{"compound": "Rb2SeBr4I2", "space_group": "C2/m", "method": "DD-r2SCANH", "theoretical min. direct gap [eV]": 2.884}
{"compound": "In6TiHfSc4", "space_group": "I4/mmm", "system": "(001) plane strained biaxially by +2.25%, remaining dimensions unchanged", "method": "r²SCAN", "remark": "doubtful: two programs disagree under PBEsol", "density of states N(E) averaged over approximately EF ± 0.4 eV [states/eV per atom]": 0.598}
{"compound": "LuIr", "space_group": "P63/mmc", "system": "+2.4% uniaxial strain along [0001], other dimensions held", "method": "GGA-PBEsol", "density of states N(E) averaged over approximately EF ± 0.2 eV [states/eV per atom]": 0.962, "average electron speed at the Fermi level [10⁵ m/s]": 3.457, "E_strained − E_unstrained [meV per atom]": 8.481, "applied uniaxial stress (σ > 0 for tension) [GPa]": 4.934}
{"compound": "AlBAsSb", "space_group": "R3m", "method": "SevenNet-0 (machine-learned potential)", "remark": "doubtful: it relaxed to a cell whose proportions differ from the given one's by over 8%", "atomic volume [A^3/atom]": 20.2}